Computed values

According to PBEsol, CsInBiH in P3m1 has a VRH shear modulus G of 11.17 GPa, a Young's modulus E in the Hill approximation of 28.30 GPa, an elastic modulus C11 of 49.20 GPa, an elastic modulus C12 of 18.05 GPa, an elastic modulus C13 of 11.16 GPa and an elastic modulus C33 of 21.25 GPa.
At the r2SCAN level, the Ti-Ni-Cu compound TiNi4Cu in F-43m (on the lattice of ScNi4Cu) shows a lowest Γ-point phonon frequency excluding acoustic modes (imaginary reported as negative) of 85.68 cm^-1.
According to Stillinger-Weber (force field), ordered Cd0.25Hg0.25Zn0.5Se in P-42m (remark: without LO-TO splitting) has a maximum zone-center phonon frequency (no LO-TO splitting) of 312 cm^-1.
At the HSE06 level, Be2Si2PSb3 in C2 shows a theoretical bandgap of 1.1 eV.
At the HSE06 level, HfPtPdCu in I-4m2 (+2.4% biaxial strain in the (001) plane, other dimensions held) shows a lowest Γ-point phonon frequency excluding acoustic modes (imaginary reported as negative) of 109.8 cm^-1.
At the HSE06 level, the Ni-Cu-Al compound Ni2CuAl in I4/mmm (-0.5% biaxial strain in the (001) plane) shows a theoretical bandgap of 0.0 eV.
At the PBEsol+SOC level, CdRuSrBaO6 in Cm shows a net spin moment of 0.2 μ_B/atom.
According to MACE-MPA-0 (machine-learned potential), Ga7P2Bi4Sb in R3m has a VRH shear modulus G of 18.00 GPa, a Young's modulus E in the Hill approximation of 48.09 GPa, an elastic modulus C11 of 73.36 GPa, an elastic modulus C12 of 35.94 GPa, an elastic modulus C13 of 33.27 GPa and an elastic modulus C33 of 88.58 GPa.
At the MACE-MPA-0 (machine-learned potential) level, MgPb2SSe2 in Imm2 shows a V/N of 26 Å^3/atom.
At the HSE06 level, WNi3In2 in P4/mmm (remark: without LO-TO splitting) shows a maximum zone-center phonon frequency (no LO-TO splitting) of 216 cm^-1.
At the PBEsol level, orthorhombic ZrSrO3 in Pnma (+4.5% shear strain between [010] and [100]) shows an energy relative to the unstrained structure of 7.806 meV atom⁻¹ and a τ_shear of 4.061 GPa.
According to r2SCAN, Cu2GaBiO6 (copper gallium bismuth oxide) in R3 has a lowest Γ-point phonon frequency excluding acoustic modes (imaginary reported as negative) of 30.26 cm^-1.
According to r2SCAN, Ca3Cd2Cu2As4 (calcium cadmium copper arsenide) in P-3m1 (-0.75% biaxial strain in the (11-20) plane) has a lowest Γ-point phonon frequency excluding acoustic modes (imaginary reported as negative) of 49.56 cm^-1.
At the PET-OMAD-S (machine-learned potential) level, ordered Mg0.5Cd0.5PtIn in P-4m2 (-2% biaxial strain in the (001) plane) shows an energy relative to the unstrained structure of 4.916 meV atom⁻¹ and an average in-plane stress (σ_xx + σ_yy)/2 (tensile > 0) of -1.857 GPa.
According to PBEsol, Ca2PbSnO6 (calcium lead tin oxide) in P21/c has a V/N of 13 Å^3/atom.
At the HSE06 level, the Ti-Ag compound Ti3Ag4 in I4/mmm shows a V/N of 17 Å^3/atom.
At the r2SCAN+rVV10 level, the Y-Co-Sn compound YCo4Sn in Cmmm shows a V/N of 16 Å^3/atom.
At the PBEsol level, the Al-Rh-Ni compound Al4RhNi in I422 shows a lowest Γ-point phonon frequency excluding acoustic modes (imaginary reported as negative) of 158.0 cm^-1, a ρ_ph(300 K) in the ab plane of 12.69 μΩ-cm, a ρ_c (phonon-limited, 300 K) of 30.32 μΩ-cm, an e-ph coupling constant of 0.713 and an electron MFP at 300 K of 6.508 nm.
At the r2SCAN level, CaAl2O4 in P21/m (-1.2% uniaxial strain along [100]) shows an energy relative to the unstrained structure of 1.926 meV atom⁻¹ and an axial stress under uniaxial loading (tensile positive) of -5.015 GPa.
At the rVV10 level, CuAgAl2C2O2Cl8 in P1 shows a V/N of 24 Å^3/atom.
According to HSE06, the Ba-Eu-La compound BaEu4La in P4/mmm (remark: without LO-TO splitting) has a maximum zone-center phonon frequency (no LO-TO splitting) of 75 cm^-1.
According to r2SCAN, Ni2B (nickel boride) in I4/mcm (+2.4% uniaxial strain along [001], other dimensions held) has a theoretical bandgap of 0.0 eV. In the lab, unstrained Ni2B (I4/mcm) shows a band gap of 0 eV (metallic, no gap).
According to PET-OMAD-S (machine-learned potential), MAX-phase GaMo2C has a V/N of 13 Å^3/atom.
According to SCAN+rVV10, Ge3STe5 in P3m1 has a V/N of 26 Å^3/atom.